DFT results

formula	system	functional	remark	net spin on all the Bi atoms [electrons]	net spin on all the Ge atoms [electrons]
germanium	Bi–vacancy pair (E center), experimental lattice parameters, q = 0, S = 1/2, approximately Cs symmetry	HSE06	probably depends on the cell's size; sensitive to the k-mesh	0.00	1.00